amorphous In-Ga-Zn oxide (In:Ga:Zn = 1:3:6), Zn atom (bonded to 4 O; 3.47 Å from the defect) at an O vacancy holding one H (charge -1; as H on metal; the missing O was bonded to 2 Ga and 2 Zn; nearest metals Zn at 1.8 Å, Zn at 2.2 Å, Ga at 2.7 Å, Ga at 3.1 Å and Ga at 3.4 Å) | LAK on r²SCAN geometries (remark: such values missed their lab check; a learned potential made the glass; it may ionize in a larger cell; metals trap two of the electrons, and in HSE06 such forms are almost never as stable as charge +1) | QCC C_Q for Zn-67 -19.5 MHz